Computed values

We ran harmonic transition-state theory on optB88-vdW//rev-vdW-DF2 on the reaction Rh(MeCp)(chd)* → Rh(cyclo[CH2CHCHCHCHCH])(MeCp)* + H* on Rh(111) precovered with 7.6 CO per nm² (1.57 nm² cell, chd: 1,3-cyclohexadiene) (remark: the same calculation in rev-vdW-DF2 missed its lab check on clean surfaces' barriers; the barrier may be too high, as the path starts above the reactants' lowest state; any barrier to entering the layer is left out; may be too fast, as any rise to the separated fragments isn't counted) and found that its log10 of the reactive sticking coefficient at 300 °C, neglecting site blocking by the layer is 0.0.
We ran r²SCAN-D4//ωB97X-D3(BJ) on the CuCl···HBr precursor complex on the gas-phase oxidative-addition pathway to CuHBrCl (multiplicity = 1) (remark: not checked against measurements) and found that its enthalpy change from the free reactants at 298 K is -103.1 kJ mol⁻¹.